First-principles data

We ran r2SCAN meta-GGA on Al3As2Sb [Imm2] (+4.5% biaxial strain in the (010) plane) and found that its longest Sb–X distance (X = first-shell neighbor) is 2.708 Å and its εzz (z normal to the (010) plane) is -2.096 %.